[r2SCAN+rVV10] PbSnO3 (lead metastannate) in No. 63, neutral O vacancy (VO) (site 2 of 2), 30-atom supercell, elemental reference states (remark: doubtful: it includes the strain energy of another functional's geometry): formation energy = 4.5 eV
[PET-OMAD-S (machine-learned potential)] PtMo in No. 187, neutral Mo vacancy (VMo), -1% biaxial (0001) strain, 36-atom supercell, Pt-rich conditions: formation energy = 1.7 eV
[PBEsol] SnSb2S2Te2, neutral S-on-Te antisite defect (STe) (next to 3 Sb) in a sheet, -0.5% equibiaxial in-plane strain on a 28-atom cell, with the pure elements as reservoirs: formation energy = -0.2 eV
[PBE] AlPtMo6 in No. 200, neutral Al-on-Pt antisite defect (AlPt), 32-atom supercell, elemental reference states (remark: doubtful: it includes the strain energy of another functional's geometry): formation energy = 0.0 eV
[PBE] SnSi5Ge6 in P3m1, neutral Ge vacancy (site 4 of 6), 36-atom cell, from the pure elements: formation energy = 2.6 eV
[PBE] C40 molybdenum disilicide, neutral Si vacancy (VSi), 27-atom supercell, Si-rich conditions: formation energy = 1.6 eV
[r2SCAN+D3(BJ)-ATM] ordered ZnSe0.5S0.5 in No. 156, neutral S-on-Se antisite defect (SSe) (site 1 of 2), 32-atom supercell, elemental reference states (remark: doubtful: it includes the strain energy of another functional's geometry): formation energy = -0.4 eV
[PBEsol] Fe4TaCa in No. 216, neutral Ca vacancy (VCa), 24-atom supercell, elemental reference states: formation energy = 1.3 eV
[PBEsol] MoHfN2 in No. 143, neutral Mo-on-Hf antisite defect (MoHf) (6-fold site), 36-atom supercell, elemental reference states: formation energy = 3.5 eV
[PBEsol] NaSbO2 (sodium antimonite) in No. 15, neutral O vacancy (VO), 32-atom supercell, elemental reference states: formation energy = 3.7 eV
[SevenNet-l3i5 (machine-learned potential)] HfBe5 in No. 191, neutral Be vacancy (VBe) (8-fold site), 54-atom supercell, Be-rich conditions: formation energy = 1.8 eV
[vdW-DF-C09] MgZnO2 in Pmc21, neutral O vacancy (site 1 of 2), 32-atom cell, from the pure elements (remark: doubtful: it includes the strain energy of another functional's geometry): formation energy = 5.2 eV